r2SCAN run on Zr3SnO8 (space group I-42m), (001) surface, ending in 2 O over 2 Zr and, on the other side, ending in 2 O over ZrSn finished: mean E_surf = 1.29 J/m2, filled surface-state level above Ev = 0.51 eV, offset of the empty surface band minimum below the bulk CBM = 0.65 eV, tensile surface stress averaged over both faces and all in-plane directions = 2.6 N/m
r2SCAN run on EuRu2Ge2 (space group I4/mmm), (001) surface, ending in Eu over Ge and, on the other side, ending in Ge over 2 Ru finished: mean E_surf = 1.21 J/m2, tensile surface stress averaged over both faces and all in-plane directions = 0.0 N/m
r2SCAN run on Sr2Zn4InGe3 (space group P-4m2, No. 115), (001) facet, terminated by half a layer of Zn over Sr and, on the other side, terminated by half a layer of Zn over InGe finished: mean E_surf = 0.95 J/m2, tensile surface stress averaged over both faces and all in-plane directions = 1.1 N/m
r2SCAN run on ZrNi4Zn (space group F-43m, No. 216), (110) facet, terminated by 2 Ni over ZrNi2Zn and, on the other side, terminated by ZrNi2Zn over 2 Ni finished: mean E_surf = 2.26 J/m2, tensile surface stress averaged over both faces and all in-plane directions = 1.9 N/m
r2SCAN+rVV10 run on ordered CdTe0.2Se0.8 (space group P3m1, No. 156), (10-10) facet, terminated by Cd5Te2Se3 over Cd5Se5 and, on the other side, terminated by Cd5Se5 over Cd5Te2Se3 finished: mean E_surf = 0.39 J/m2, tensile surface stress averaged over both faces and all in-plane directions = 0.2 N/m
r2SCAN run on CaYAu2Ga4 (space group Amm2, No. 38), (011) facet, terminated by Y over Au and, on the other side, terminated by Ca over Au finished: mean E_surf = 1.15 J/m2, tensile surface stress averaged over both faces and all in-plane directions = 1.3 N/m
r2SCAN run on Sc4AgGaAl2 (space group R-3m, No. 166), (10-11) facet, terminated by Ag over Sc and, on the other side, terminated by Sc over Al, Sc and Ga finished: mean E_surf = 1.54 J/m2, tensile surface stress averaged over both faces and all in-plane directions = 1.4 N/m
r2SCAN run on Zr3Au2Al (space group Fd-3m), (111) surface, ending in 3 Al over Au and, on the other side, ending in Au over 3 Zr finished: mean E_surf = 1.77 J/m2, tensile surface stress averaged over both faces and all in-plane directions = 1.0 N/m
r2SCAN run on full-Heusler Co2TiGa, (111) facet, terminated by Ti over Co and, on the other side, terminated by Co over Ga finished: mean E_surf = 2.67 J/m2, tensile surface stress averaged over both faces and all in-plane directions = 2.2 N/m
r2SCAN run on CsCl-type HoCd, (111) facet, terminated by Ho over Cd and, on the other side, terminated by Cd over Ho finished: mean E_surf = 1.25 J/m2, tensile surface stress averaged over both faces and all in-plane directions = 0.8 N/m
r2SCAN run on Eu2AuGe3 (space group Fmmm, No. 69), (010) facet, terminated by AuGe3 over 2 Eu and, on the other side, terminated by 2 Eu over AuGe3 finished: mean E_surf = 1.15 J/m2, tensile surface stress averaged over both faces and all in-plane directions = 0.2 N/m
r2SCAN run on CaAuSb (space group P63mc, No. 186), (10-12) facet, terminated by Au over Sb and 2 Ca and, on the other side, terminated by Sb over Au and 2 Ca finished: mean E_surf = 0.62 J/m2, tensile surface stress averaged over both faces and all in-plane directions = 0.8 N/m
r2SCAN run on BaPdPtSn2 (space group P4/nmm), (001) surface, ending in Sn over 2 Pd and, on the other side, ending in Ba over Pt finished: mean E_surf = 0.91 J/m2, tensile surface stress averaged over both faces and all in-plane directions = 1.0 N/m
r2SCAN run on Sr8Cu3In4N5 (space group Immm, No. 71), (001) facet, terminated by half a layer of Sr over In and, on the other side, terminated by half a layer of Sr over CuN2 finished: mean E_surf = 0.86 J/m2, tensile surface stress averaged over both faces and all in-plane directions = 0.4 N/m
r2SCAN run on Bi2Cu2O2TeSe (space group P4mm, No. 99), (102) facet, terminated by O over Cu and Te and, on the other side, terminated by Cu over O and Se finished: mean E_surf = 0.39 J/m2, tensile surface stress averaged over both faces and all in-plane directions = 0.1 N/m
r2SCAN run on Ca5Te3O14 (space group Cmce, No. 64), (110) facet, terminated by O over Ca and, on the other side, terminated by O over O and 2 O finished: mean E_surf = 1.34 J/m2, filled surface-state level above Ev = 0.89 eV, tensile surface stress averaged over both faces and all in-plane directions = -0.3 N/m